Compound; Space group; System; Method; Remark; Result
Ga2 In1; Fd-3m, no. 227; Pb replacing In (Pb_In), 1 of 8 replaced; WC; doubtful; DOS within ~0.4 eV of EF 0.466 states/eV per atom
NbWS4; R3m; neutral S vacancy (site 7 of 8), 36-atom cell; GFN1-xTB (tight binding); -; DOS within ~0.4 eV of EF 0.518 states/eV per atom
O4 S1 Te1; Cc, no. 9; neutral interstitial Li (Li_i), 24-site supercell, all Δμ = 0 relative to the elemental phases; GGA-PBEsol; -; formation enthalpy -1.0 eV
Mg2 Ni2 Sc3; -; (110) film, thickness: approx. 11 Å, indexing: ordered cell, substitution: Cd for outermost Mg; HSE06; -; net spin moment 0.1 μB/atom
Al2 In1 P2 Sb1; Cm, no. 8; Se replacing P (Se_P) (next to 2 Al and 2 In), 12.5% Se doping; MS1; -; "calculated widest gap in the density of states around EF 1.346 eV; calculated E_gap (HOMO-LUMO) 0.000 eV"
ordered PtS0.5Se1.5; P21/m, no. 11; sheet, 2L; rVV10; -; cleavage energy 0.5 J/m2
Cr5 Pd2 V1; P-4m2, no. 115; -; RPA@r²SCAN; doubtful: it includes the strain energy of another functional's geometry; energy of mixing ΔE_mix (reference states: V3Pd and Cr3Pd, both in space group Pm-3n) -4.565 meV per atom
Ta3NbN4O4; C2; -; GGA-PBEsol; -; ε(0) 38
Al12 Au1 Pt1 Sr2; I4/mmm, no. 139; -; GGA-PBEsol; -; "DOS within ~0.4 eV of EF 0.249 states/eV per atom; energy of mixing ΔE_mix (reference states: SrPtAl6 and SrAuAl6, both in space group P4/mmm) -6.606 meV per atom"
(001)-oriented Mg4 O5 V1 surface; I4/m, no. 87; t_film = 6.4 Å; HSE06; not the ground state; surface energy per unit area 1.0 J/m2
Ag1 Cd2 Ga1 Se4; I-42m, no. 121; Sb replacing Se (Sb_Se), 1 of 16 replaced; r²SCAN; -; "total magnetic moment per cell 1 Bohr magnetons; maximum local spin moment 0.251 Bohr magnetons"
Cu1 Ni2 Sb1; Fm-3m, no. 225; neutral Cu vacancy (V_Cu), 32-atom simulation cell; r²SCAN; -; "mean outward relaxation of the nearest neighbours around the defect 0.035 Å; max. displacement of host atoms 0.047 Å"